Simulation summary

r2SCAN (VASP) gives interstitial copper at a coherent (111) twin boundary in cubic GaP (gallium phosphide) in F-43m (a rotation twin, charge +1) a copper Bader net charge at the most energetically favourable site within the fault of 0.3 e, a closest copper–phosphorus contact at the energetically preferred site inside the fault of 2.389 Å, a Bader charge of Cu far from the fault of 0.3 e and a minimum Cu–P distance far from the fault plane of 2.393 Å.
r2SCAN on r2SCAN+rVV10 geometries gives a surface Cu atom (bonded to 9 Cu, and to Al of the adsorbate; level with the adsorbate-free surface's top heavy atom; one of 3 alike) beside intact adsorbed Al2Cl6 on bare Cu(111) (coverage 1.14 per nm²) (remark: partly dissociated, with a bond stretched by over 18%; at best metastable, as a reacted form is lower) a ground-state Bader charge of Cu of -0.12 e, a Cu Bader charge (core-hole state, incl. hole charge) of 0.39 e and a max–min spread in initial-state Cu 2p3/2 chemical shifts among like atoms of 0.13 eV.
r2SCAN predicts that CuZn in Pm-3m has a net Bader charge of Cu on the site with 8 Zn and 6 Cu nearest neighbors of -0.19 e and a net Bader charge of Zn on the site with 8 Cu and 6 Zn nearest neighbors of 0.19 e.
r2SCAN predicts that Cl on O's site next to Na on Cu's site in Cu2O in Pn-3m (charge +1) has a Bader effective charge of an individual Cu atom at a distance of 3.6 Å from the defect center of 0.55 e, a Bader effective charge of an individual Cu atom at a distance of 4.6 Å from the defect center of 0.55 e, a Bader effective charge of an individual Cu atom at a distance of 4.7 Å from the defect center of 0.55 e, an average Bader charge of 2 Cu atoms 4.8 Å from the defect center of 0.56 e and a Bader effective charge of an individual Cu atom at a distance of 5.9 Å from the defect center of 0.57 e.
r2SCAN predicts that Cu on Si's site in RhSi in Pnma has a Bader charge on Cu of 0.08 e, a μ(Cu) of 0 Bohr magnetons, a relaxation volume ΔV_rel of 0.3 Å³, a nearest Cu–Si separation of 2.50 Å and a nearest Cu–Rh separation of 2.52 Å.